{"compound": "4H-SiC(0001) surface with one OH bonded to each topmost Si atom", "system": "Al atom (bonded to 3 C, and to O of the surface) of intact adsorbed AlMe3, surface concentration Γ = 1.02 nm⁻²", "method": "r²SCAN ΔSCF on r²SCAN+rVV10 geometries", "remark": "its lab check passed, but had no case like this; an idealized termination; its calibration, in a metal, may not carry over", "Al 2p3/2 core-level binding energy (CLBE, from the surface's pre-adsorption vacuum level, aligned to one measured peak) [eV]": 77.19}
{"compound": "parallel-stacked MoGe₂N₄ bilayer on the sliding path from AbBcBbA BcCaCcB to AbBcBbA CaAbAaC stacking", "system": "registry given bottom first, anions in caps", "method": "rev-vdW-DF2", "remark": "not checked against measurements; this method probably binds layers somewhat too strongly", "interlayer binding energy per unit area [meV/Å²]": 20.96, "sliding energy barrier [meV per unit cell]": 14.12, "barrier height per unit area along the sliding path [meV/Å²]": 1.799}
{"compound": "gaseous NiCl2(OH2)", "system": "name: aquadichloronickel", "method": "binary-encounter-Bethe (BEB) theory on Hartree-Fock orbitals with an ωB97M-V threshold", "remark": "not checked against measurements", "total electron impact ionisation cross-section at 12 eV [Å²]": 0.106}
{"compound": "polar orthorhombic (Pca21) ZrO2 with Sr on 6.25% of the cation sites and W on 6.25% of the cation sites", "system": "stress-free, one quasi-random Zr28Sr2W2O64 cell, single domain, axis 1 the long one and 3 along the polarization as counted from fluorite", "method": "HSE06", "remark": "not checked against measurements", "elastic stiffness coefficient c11 (Voigt notation) [GPa]": 238, "elastic stiffness coefficient c22 (Voigt notation) [GPa]": 341, "elastic stiffness coefficient c33 (Voigt notation) [GPa]": 353, "elastic stiffness coefficient c23 (Voigt notation) [GPa]": 114, "elastic stiffness coefficient c13 (Voigt notation) [GPa]": 69, "elastic stiffness coefficient c12 (Voigt notation) [GPa]": 86}
{"compound": "tetragonal ordered Mg₀.₅Zn₀.₅Se", "space_group": "No. 115", "system": "Asᵢ defect, ordered alloy", "method": "r²SCAN+rVV10", "arsenic Bader net charge at a total defect charge of +1 [e]": 0.02, "arsenic Bader net charge at a total defect charge of 0 [e]": -0.45, "arsenic Bader net charge at a total defect charge of -1 [e]": -0.94}
{"compound": "La at the Σ7 (321)[-111] STGB of bcc Mo", "system": "most stable solute configuration, Γ = 1/0.93 atoms/nm²", "method": "r2SCAN", "r_min(La–Mo) measured from the solute [Å]": 2.77, "q_Bader of the La solute [e]": 0.85, "Voronoi cell volume of the La solute [Å^3]": 20.7}
{"compound": "clean nickel (111) surface", "system": "ordered monolayer of the alkyne C14H26 (R-C≡CH → RCC* + ½ H2, R = dodecyl), molecules packed at 5.5 per nm², 2 to a cell", "method": "BEEF-vdW on rev-vdW-DF2 geometries", "remark": "this kind of calculation missed its lab check; such changes were mostly too negative", "overlayer-induced change in work function ΔW [eV]": -1.33}
{"compound": "amorphous oxide with a metal composition of In:Ga:Zn = 3:1:1", "system": "O atom (bonded to 1 In, 1 Ga and 1 Zn; 2.71 Å from the defect) at interstitial H (charge -1; as H on metal; nearest metals In at 1.7 Å, Ga at 2.4 Å, Ga at 2.9 Å, In at 2.9 Å and In at 3.2 Å)", "method": "r2SCAN", "remark": "not checked against measurements; a learned potential made the glass; usually not the lowest form at this charge; without the cell's charged background, about 0.2 eV higher per unit of positive charge; with the core hole its sign may differ", "O 1s binding energy shift without final-state effects, relative to the O average in the defect-free film [eV]": -0.09, "defect-induced initial-state shift in the O 1s binding energy of the same atom [eV]": 0.18}
{"compound": "polar orthorhombic (Pca21) ZrO2 with C on 1.56% of the anion sites and compensating vacancies on 1.56% of the O sites", "system": "stress-free, Zr32CO62 cell, uniform polarization reversal with the polar and spacer layers swapping roles", "method": "r2SCAN", "remark": "the same calculation in r2SCAN+rVV10 missed its lab check; real films switch at far lower fields", "intrinsic coercive field from max. dE/dP along the path, forward switching [MV/cm]": 5.7, "intrinsic coercive field for backward switching, from the steepest slope of the energy path [MV/cm]": 5.2}
{"compound": "aqueous hydrolysis of the silicon model compound Si(SiH₃)F₂-SiH₃ at the Si-Si bond", "system": "1 extra explicit H2O, pure water, direct path, no adduct", "method": "ωB97M-V/SMD//B3LYP-D4", "remark": "this method missed its lab check", "gas-phase electronic contribution to the activation free energy at 25 °C [kJ/mol]": 181.9, "continuum solvation contribution to the Gibbs energy of activation at 25 °C [kJ/mol]": -114.6, "zero-point vibrational energy (ZPVE) contribution to the Gibbs energy of activation at 25 °C [kJ/mol]": 2.4, "thermal enthalpy term in the activation free energy at 25 °C [kJ/mol]": -3.0, "−TΔ‡S (25 °C) [kJ/mol]": 40.3}
{"compound": "interstitial-type O defect near the boundary of non-crystalline Al₂O₃ on non-crystalline In₃GaZn₂O₈", "system": "2.7 Å into the amorphous In3GaZn2O8 from interface 1, bonded to 1 In + 1 O + 1 Zn at charge +1, bonded to 2 Ga + 1 In at charge -2", "method": "HSE06", "remark": "one site in one model; one charge is only metastable; the glass itself may hold the carrier; the defect moves or rebonds away from this site; not converged with the cell's size; this method missed its lab check", "thermodynamic charge-state transition energy (0/-1) measured from the valence band top of amorphous In₃GaZn₂O₈ [eV]": 2.34, "separation between the amorphous In₃GaZn₂O₈ conduction-band edge and the 0/-1 trap level, EC − Et [eV]": -0.07, "thermodynamic charge-state transition energy (0/-1) measured from the valence band top of amorphous Al₂O₃ [eV]": 2.17, "separation between the amorphous Al₂O₃ conduction-band edge and the 0/-1 trap level, EC − Et [eV]": 3.27}
{"compound": "amorphous oxide with a metal composition of In:Ga:Zn = 1:1:4", "system": "O atom (bonded to 2 Ga and 2 Zn at 1.84 to 2.25 Å), pristine, quenched model 6", "method": "LAK on r²SCAN geometries", "remark": "such values missed their lab check; a learned potential made the glass", "C_Q (e²qQ/h) of ¹⁷O [MHz]": -3.74}
{"compound": "Si–Si scission by HF(aq) in SiF₃-SiF₃ (Si cluster model)", "system": "associative pathway, 3 additional explicit waters, etchant concentration 1 mol/L", "method": "ωB97M-V/C-PCM//B3LYP-D4", "remark": "this method missed its lab check", "ΔG of the reactant complex vs. separated reactants (25 °C) [kJ/mol]": -0.7, "Gibbs free energy of the first transition state (Si-F bond formation and H transfer) relative to the separated reactants at 25 °C [kJ/mol]": 7.5, "relative Gibbs energy of intermediate 1 (adduct, 25 °C, separated reactants = 0) [kJ/mol]": -17.6, "ΔG of the second intermediate vs. separated reactants (bond broken, new group bound to the center, 25 °C) [kJ/mol]": 21.0, "relative Gibbs energy of the post-reaction complex (25 °C, separated reactants as zero) [kJ/mol]": -123.4}
{"compound": "β-phase PbF₂(111)", "system": "ligand transfer F* + AlCl(CH3)2 → Cl* + AlF(CH3)2, which hands Cl to a top Pb atom (originally bonded to 7 F), A = 1.35 nm² per surface cell", "method": "ωB97M-V//r²SCAN+rVV10", "remark": "not checked against measurements; may include a rearrangement of the surface", "net reaction energy including product desorption, relative to the separated reactants [eV]": -0.66}
{"compound": "lone cadmium atom on a free-standing one-layer 1H-WS₂ membrane with a small pore of two neighbouring missing S columns", "method": "r²SCAN+rVV10", "remark": "this method missed its lab check", "E_sheet + E_free atom − E_sheet+atom at the most stable site [eV]": 0.66, "ΔETS for atom permeation, referenced to the gas-phase atom [eV]": 2.41, "relative energy of the deepest site (zero: Cd atom in its bulk) [eV]": 0.67, "saddle-point energy for Cd permeation through the sheet, relative to bulk Cd [eV]": 3.74, "ΔE at the most stable site, relative to an adatom on the defect-free sheet [eV]": -0.45, "saddle-point energy for permeation through the sheet, relative to an adatom on the pristine sheet [eV]": 2.63}
{"compound": "amorphous oxide with a metal composition of In:Ga:Zn = 2:1:1", "system": "O atom (bonded to 2 In, 1 Ga and 1 Zn; 2.86 Å from the defect) at interstitial H (charge +1; as a hydroxyl; nearest metals Ga at 2.3 Å, In at 2.6 Å, In at 2.8 Å, Ga at 3.1 Å and In at 3.2 Å)", "method": "r2SCAN", "remark": "such values missed their lab check; a learned potential made the glass; includes a lasting rearrangement of the glass", "C_Q (e²qQ/h) of ¹⁷O [MHz]": 2.66, "EFG asymmetry parameter η": 0.60}
{"compound": "hydroxylated tetragonal SrTiO₃(001) surface with SrO termination in reconstructed form, carrying OH that bridge two Sr and lattice OH, after 6.6 OH per nm² were exchanged for Br", "system": "A = 1.21 nm² per surface cell", "method": "r²SCAN+rVV10", "remark": "a rebuilt layer, which a real surface needn't reach", "mean Bader charge of added Br bonded to 2 Sr [e]": -0.78, "average Br–Sr bond length of added Br bonded to 2 Sr [Å]": 2.955}
{"compound": "a-InZnO (In:Zn = 2:1)", "system": "In atom (with a share of the trapped electrons; neighbours O at 2.20, 2.22, 2.23 and 2.40 Å; nearest metal In at 2.94 Å; 3.37 Å from the defect) at interstitial H (charge -1; as a hydroxyl; nearest metals In at 2.4 Å, In at 2.7 Å, In at 2.7 Å, In at 3.3 Å and In at 3.4 Å)", "method": "r2SCAN", "remark": "not checked against measurements; a learned potential made the glass; it may ionize in a larger cell; metals trap two of the electrons, and in HSE06 such forms are almost never as stable as charge +1; without the cell's charged background, about 0.2 eV higher per unit of positive charge; with the core hole its sign may differ", "In 1s binding energy shift without final-state effects, relative to the In average in the defect-free film [eV]": 0.38, "defect-induced initial-state shift in the In 1s binding energy of the same atom [eV]": 0.29}
{"compound": "oxygen vacancy near the Si₄O₅N₂/Si(001) interface", "system": "4.7 Å into the amorphous Si4O5N2 from interface 1, total charge 0, reaction: among the atoms of Si-Si + HF, a step that breaks F-H and forms Si-H and Si-F", "method": "r²SCAN+rVV10", "remark": "one path at one site in one model; the start is hardly a minimum; may include a change elsewhere in the stack; the reactants have a lower arrangement; not checked against measurements", "formation energy of the initial state from the neutral site and gas-phase HF [eV]": 0.05}
{"compound": "rutile SnO₂", "space_group": "No. 136", "system": "F_O–Al_Sn center, charge +1, spin 1/2, about Cs symmetry, nucleus: Sn with 6 O at 2.02 to 2.24 Å, 2.24 Å from the atom with the most spin", "method": "DD-PBE0 on HSE06 geometries", "Voronoi atomic spin population ρ [electrons]": -0.005}
{"compound": "second transition state in the aqueous cleavage of the Hf-N bond of HfF₃-NHHf(OH)₃ (a cluster model of the oxidised surface of a nitride of Hf) by HCl", "system": "3 further explicit waters, etchant at 1 mol/L, its parts already together, a path on which the metal first binds the new group; at this point: Hf-N breaks", "method": "ωB97M-V/SMD//B3LYP-D4", "Hf(central)–N(leaving) Wiberg index": 0.06, "IAO charge on the central Hf atom [e]": 1.81, "IAO charge q(N) of the leaving atom [e]": -0.97}
{"compound": "Ti", "space_group": "P63/mmc", "system": "Ru on Ti's site", "method": "optB86b-vdW on r²SCAN geometries", "remark": "not checked against measurements", "solution energy of Ru relative to bulk Ru [eV]": -0.43}
{"compound": "alpha-GaN", "system": "Mn_Ga–In_Ga center, charge +1, spin 3/2, about C1 symmetry, nucleus: Ga with 4 N at 1.93 to 2.01 Å, 3.18 Å from the atom with the most spin", "method": "DD-PBE0 on HSE06 geometries", "⁶⁹Ga quadrupolar coupling constant CQ [MHz]": 17.6, "Voronoi atomic spin population ρ [electrons]": 0.007}
{"compound": "added nitrogen atom in amorphous TaC", "system": "one cell, deepest site, nearby atoms: Ta (2.08, 2.15, 2.16, 2.26, 2.39 Å), ZPE omitted", "method": "r2SCAN", "remark": "not checked against measurements; a cell of the glass isn't fully settled; a learned potential made the glass", "solution energy E_sol at the lowest-energy site (per atom, referenced to N₂ gas) [eV]": -1.49}
{"compound": "α-quartz GeO₂", "space_group": "No. 152", "system": "F_O defect, net spin moment: 1 μB for charge 0, 0 μB for charge -1, metastable defect configuration for charge 0", "method": "r2SCAN", "remark": "one charge is never the lowest (negative U); it has rearranged away from the named sites; this method missed its lab check", "acceptor ionization energy (0/-1) [eV]": 2.87, "(0/-1) defect level below the bottom of the conduction band [eV]": 1.34}
{"compound": "a-GaZnO (Ga:Zn = 1:5)", "system": "O atom (bonded to 2 Ga and 1 Zn; 3.69 Å from the defect) at interstitial H (charge +1; as a hydroxyl; nearest metals Zn at 2.5 Å, Zn at 2.6 Å, Zn at 2.6 Å, Zn at 2.7 Å and Zn at 2.7 Å)", "method": "LAK on r²SCAN geometries", "remark": "such values missed their lab check; a learned potential made the glass; includes a lasting rearrangement of the glass", "C_Q (e²qQ/h) of ¹⁷O [MHz]": 4.61}
{"compound": "SiH₃Cl* → SiH₃* + Cl* step on Si-terminated TaSi₂(10-12) at a N(CH₃)₂ precoverage of 3.9 nm⁻²", "system": "lateral cell area: 1.53 nm²", "method": "harmonic transition-state theory on RPBE//rev-vdW-DF2", "remark": "the surface itself rearranges; the layer rearranges into a higher form than its reference, and a lower one may exist", "log10 of the reverse rate coefficient in s⁻¹ per surface site at 300 °C, for unit coverages of the reacting species": -2.6}
{"compound": "α-quartz SiO₂", "space_group": "No. 154", "system": "Ge_Si–C_Si center, total magnetic moment 1 μB for q = -1 and 0 μB for q = -2", "method": "HSE06 + one-dimensional multiphonon theory", "remark": "one charge is never the lowest (negative U); the same atoms are lower as another defect; the repulsion is overstated; such values missed their lab check badly, and real capture can be far faster", "electron capture cross-section σn at room temperature via direct multiphonon emission, defect charge q = -1 before capture [cm²]": 6.2e-19, "electron capture cross-section σn at 150 K via direct multiphonon emission, defect charge q = -1 before capture [cm²]": 2.6e-20, "electron capture cross-section σn at 450 K via direct multiphonon emission, defect charge q = -1 before capture [cm²]": 2.6e-18, "electron capture coefficient Cn at room temperature by direct multiphonon capture, initial charge state -1 [cm³/s]": 1e-11, "Ea of the electron capture cross section around 300 K, defect initially in charge state -1 [eV]": 0.10}
{"compound": "bare Cu(100)", "system": "ordered monolayer of the thiol C6HF5S (R-SH → RS* + ½ H2, R = pentafluorophenyl), 3.16 molecules per nm², 2 per cell", "method": "r²SCAN+rVV10 on rev-vdW-DF2 geometries", "remark": "not checked against measurements", "substrate work function before coating [eV]": 4.65}
{"compound": "gas-phase formation of CH₃N(CH₃)SiH₂SiCl₃ and SiHCl₃ from SiH₃N(CH₃)₂ and Si₂Cl₆ by silylation", "method": "CCSD(T)//ωB97X-D3(BJ)", "remark": "not checked against measurements", "heat of reaction ΔH at 298 K [kJ/mol]": -12.8}
{"compound": "cubic Si", "space_group": "No. 227", "system": "interstitial vanadium atom at a 30° Shockley partial dislocation, Burgers vector 1/6⟨112⟩, line along ⟨110⟩, glide plane (111), core structure: glide set, with its core atoms paired along the line, one defect per 15.4 Å of line", "method": "r2SCAN", "shortest bond length of V at the dislocation core in the +1 charge state [Å]": 2.53, "Löwdin atomic charge of V at the dislocation core (defect charge state +1) [e]": 0.69, "Hirshfeld moment on the V atom at the dislocation core (q = +1) [μ_B]": 2.85, "distance r from the core center, most stable site, charge state +1 [Å]": 1.5, "excess Voronoi volume of its most stable site in the clean dislocation core, for charge state +1 [%]": 1.7}
{"compound": "bare Al(111) surface", "system": "surface Al atom (bonded to 9 Al, and to O of the adsorbate; level with the adsorbate-free surface's top heavy atom; one of 2 alike) beside reacted Mo(CO)6 (split into C6MoO5 (on Al) and O (on Al)), surface concentration Γ = 0.91 nm⁻²", "method": "PBEsol ΔSCF on r²SCAN+rVV10 geometries", "remark": "its lab check passed, but had no case like this; other products may be lower", "Al 2p3/2 core-level binding energy (CLBE, Fermi-level reference, aligned to one measured peak) [eV]": 73.07, "Al 2p3/2 binding energy shift relative to the substrate peak [eV]": 0.43}